Computed values

## W4Cu (I4/m)
DFT-HSE06 results
remark: doubtful: the average over energy may be far from the value at the Fermi level itself, and can even change the other way
density of states within about 0.2 eV of the Fermi level: 0.516 states/eV per atom

## InSb3STe3Se2 (Cm)
rVV10 results
formation energy: -0.25 eV/atom